Computed values

| Compound | Symmetry | Functional | Result |
|---|---|---|---|
| triclinic Ag2PO4 | No. 2 | r²SCAN | mean electron mass 3.00 m_e |
| hexagonal LiMg4Os2H13 | No. 194 | HSE06 | computed band gap 4.59 eV |
| monoclinic C2H7AsO2 | No. 15 | r2SCAN+rVV10 | mean electron mass 0.51 m_e |
| monoclinic calcium diazenide | No. 15 | r²SCAN | energy of formation -0.65 eV/atom |
| orthorhombic Cr3Cl5F | No. 65 | r2SCAN+U+rVV10 | energy above hull 54 meV/atom; density 3.03 g/cm³ |
| orthorhombic Fr2NaAlSb2 | No. 72 | r2SCAN+rVV10 | nearest neighbours (Al–Sb) 2.75 Å; nearest neighbours (Na–Sb) 3.17 Å; nearest neighbours (Fr–Sb) 3.82 Å |
| orthorhombic SrPdZn | No. 62 | r²SCAN | wavelength (dip in reflectance) 720 nm; reflectance (dip in reflectance) 56 % |
| CaPt4Zn4 | P42/nmc | r²SCAN | states at the Fermi level 0.35 per eV per atom |